Calculated properties

## oxygen vacancy with 2 adjacent Hf replaced by 2 Al near the interface between amorphous HfO₂ and amorphous In₂O₃, z = 1.0 Å into amorphous HfO₂, with z = 0 at interface 1
HISS results
remark: one site in one model; the same calculation in HSE06 missed its lab check
transition level above valence band of amorphous In2O3 (+2/0): 1.77 eV